First-principles data

When Cd substituting for Sn in D019 Ti3Sn in P63/mmc (1 in 6) is calculated with r²SCAN, the substitution energy is 1.31 eV. We ran r²SCAN on TiSnS₃Se in Cm and found that its density of electronic states g(E) within roughly 0.2 eV on either side of the Fermi level is 0.156 states/eV per atom. We ran HSE06 on a Be_{Te}× center in BeZnSeTe in Pmm2 (supercell size: 32 atoms) and found that its calculated widest DOS gap near the Fermi level EF is 1.681 eV and its calculated gap between the highest occupied and lowest unoccupied levels is 1.681 eV. When the (11-20) facet of HgZn₃STe₃ in P3m1 (film thickness 6.4 Å) is calculated with HSE12s, the IP is 5.91 eV. When Ag₂AlBSe₄ in I-4 is calculated with MACE-MPA-0 (machine-learned potential) (remark: without LO-TO splitting), the highest phonon wavenumber at q = 0 (without LO–TO splitting) is 497 1/cm. We ran r²SCAN+D4 on monoclinic Ba₂BiSbO₆ (remark: doubtful: it includes the strain energy of another functional's geometry) and found that its formation energy is -2.29 eV/atom. When TiSn₂PtSe₈ in P1 is calculated with HSEsol, the density of electronic states g(E) within roughly 0.4 eV on either side of the Fermi level is 0.191 states/eV per atom. When an Al_{Sc}× center (next to 8 Al) in Sc₄AgAl₃ in Pmmm (supercell size: 32 atoms) is calculated with HSE06, the density of electronic states g(E) within roughly 0.4 eV on either side of the Fermi level is 0.474 states/eV per atom. When Ce₄TeSe₃F₄ in I4mm is calculated with PBEsol, the mean atomic volume is 19.7 Å3/atom. When a V_{Ag}× center (site 4 of 5) in Ag₁₂InSn₃ in P4/mmm (supercell size: 32 atoms) is calculated with r²SCAN, the average displacement of first-nearest-neighbor atoms away from the defect site is -0.031 Å and the maximum atomic displacement in the host lattice is 0.092 Å. We ran mBEEF on Sc6Zn5Sn in Cmmm and found that its density of electronic states g(E) within roughly 0.4 eV on either side of the Fermi level is 0.675 states/eV per atom. We ran WC on an Al_{Mg} center in BaMg₂Au₄Zn in R-3m (with 25% aluminum) and found that its density of electronic states g(E) within roughly 0.4 eV on either side of the Fermi level is 0.391 states/eV per atom.